tetragonal rutile SnO2, substitutional magnesium on the tin site, sublattice concentration 1/8 by HSE06 hybrid DFT (remark: doubtful) -> net spin moment of the cell 0.500 μB, largest spin moment on one atom 0.103 μB
MgIrP (P21/c), (010) surface, 10.3 Å film by r2SCAN meta-GGA -> surface energy 1.47 J/m2